Computed values

[r²SCAN+rVV10] Y3Sb2S (P-3m1): elastic constant (C11) = 129 GPa, elastic constant (C12) = 37.0 GPa, elastic constant (C13) = 54.1 GPa, elastic constant (C33) = 118 GPa, elastic constant (C44) = 65.4 GPa, elastic constant (C14) = 19.7 GPa
[r²SCAN+U] MgV2O4 (P-1): elastic constant (C11) = 279 GPa, elastic constant (C12) = 91.0 GPa, elastic constant (C13) = 65.8 GPa, elastic constant (C22) = 327 GPa, elastic constant (C23) = 107 GPa, elastic constant (C33) = 237 GPa
[r²SCAN] NiZrS2 (Pnma): elastic constant (C44) = 43.9 GPa, elastic constant (C55) = 71.6 GPa, elastic constant (C66) = 52.5 GPa
[r²SCAN] Y2Ir2Sn (Immm): elastic constant (C44) = 23.3 GPa, elastic constant (C55) = 45.7 GPa, elastic constant (C66) = 45.9 GPa